OH-terminated wz-CoO(0001), 5.7 bridge-bonded OH per nm², a model for cobalt's native oxide, reaction Ru(EtCp)2 → C14H17Ru* + H* (by C-H scission, and then H2O leaves to the gas; Ru(EtCp)2 = bis(ethylcyclopentadienyl)ruthenium) at a full inhibitor layer of aniline (bound by aniline + OH* → C6H6N* + H2O; 3.6 per nm²), less one molecule per cell,, 1.40 nm² supercell | optB88-vdW//r2SCAN+rVV10 (remark: not checked against measurements; an unconfirmed saddle; the reference layer relaxed to a lower form; this method nearly closes the oxide's gap) | transition-state level, with the zero of energy at the separated reactants: 0.67 eV | activation barrier from the adsorbed state: 2.05 eV | change in transition-state energy on inhibition, inhibited minus uninhibited, most favourable site on each surface: 0.70 eV
Ga–N bond-breaking reaction of the GaN model cluster Ga(OH)₂(H₂O)-NHGa(OH)₂(H₂O) with HO₂⁻ (O–O bond retained) in water, 3 added explicit waters, c(etchant) = 1 mol/L, via initial addition of the new group to the metal | LC-ωPBE-D3(BJ)/SMD//B3LYP-D4 (remark: this method missed its lab check; the change with temperature is unreliable; the metal has fewer neighbors than in many solids, so may react far more easily than its film; the metal may hold too few waters; ωB97M-V's barriers on metals are below measured ones; forms with a further bridge, which can be much lower, were left out) | decadic logarithm of the Eyring–Polanyi rate per bond in s⁻¹ at 80 °C with etchant at 1 mol dm⁻³: 0.9
amorphous InGaZnO₄ surface at a coverage of 6.9 OH per nm², C atom (in C5H8InO3; bonded to 3 H and C; one of 2 alike) of the adsorbed product of the step O-In(acac)2* + H2O → O-In(OH)(acac)* + Hacac (earlier: In(acac)3 binds at O-H and loses acac as Hacac), adsorbate coverage of 0.86 per nm² | PBEsol ΔSCF on r2SCAN+rVV10 geometries (remark: not checked against measurements; one small patch, and a learned potential made the glass; the surface is metastable, as it has a lower form; the product may have lower forms) | core-level C 1s binding-energy shift (relative to C bonded to 3 H and C in gaseous In(acac)3): -0.78 eV
BH₂Cl* dissociation to BH₂* + Cl* at the (111) surface of copper | optB88-vdW//rev-vdW-DF2 (remark: the same calculation in rev-vdW-DF2 missed its lab check) | intrinsic activation energy of the surface step, from the adsorbed reactant: 0.29 eV | Ea,app (from the gas-phase reactant): -0.62 eV
4H-SiC (space group P63mc), vacancy of C next to a vacancy of C, 4H polytype, charge +1, spin 1/2, on the hexagonal site of C and the quasi-cubic site of C, about Cs symmetry, nucleus: Si with 4 C at 1.88 to 1.92 Å, 3.09 Å from the atom with the most spin, mean of 2 alike | DFT-HSE06 | Voronoi spin population of the atom: 0.006 electrons | l = 1 component of the spin population in the atom's PAW sphere: 0.002 electrons | d-orbital spin population in the atom's PAW sphere: 0.001 electrons
monoclinic hafnium(IV) oxide (space group P2₁/c), pair made of substitutional Zr on the Hf site and an O vacancy defect (Zr_Hf–Vac_O), on O bonded to 4 Hf at 2.20 Å on average, magnetization 1 μB per cell at charge -1 and 0 μB per cell at charge -2 | DD-r2SCAN (remark: the spin is unsure; such values missed their lab check) | Franck–Condon energy EFC in final charge state -1, from the ground-state geometry of initial charge state -2: 0.73 eV | Huang–Rhys factor for lattice relaxation after the charge-state change -2 → -1, evaluated in charge state -1: 18 | effective mode energy in charge state -1, one-dimensional -1/-2 configuration coordinate: 30 meV | Franck–Condon energy EFC in final charge state -2, from the ground-state geometry of initial charge state -1: 0.64 eV | Huang–Rhys factor for lattice relaxation after the charge-state change -1 → -2, evaluated in charge state -2: 16 | effective mode energy in charge state -2, one-dimensional -1/-2 configuration coordinate: 29 meV
F-substituted anatase TiO₂ with 4 F on the O sublattice and 1 vacancy on the Ti sublattice per 16 f.u., lowest-energy arrangement identified, zero stress, space group C2, ideal anatase setting with a ≤ b, monodomain, clamped (constant-strain) response at 0 K | r2SCAN+rVV10 with PBEsol's Born charges and ε∞ (remark: this method missed its lab check) | average total (electronic + ionic) dielectric constant: 45.5 | static relative permittivity along the a axis: 56.2 | εb(0): 56.2 | static permittivity εc: 24.2
isolated system of one neutral chromium atom and one neutral cobalt atom, state: lowest found, energy reference: free atoms | scalar-relativistic PBE0 (remark: not checked against measurements) | energy relative to the separated atoms at R = 0.5 Å: 1091.3 eV | energy relative to the separated atoms at R = 0.6 Å: 551.4 eV | energy relative to the separated atoms at R = 0.7 Å: 297.3 eV | energy relative to the separated atoms at R = 0.8 Å: 169.6 eV | energy relative to the separated atoms at R = 0.9 Å: 98.66 eV | energy relative to the separated atoms at R = 1 Å: 57.15 eV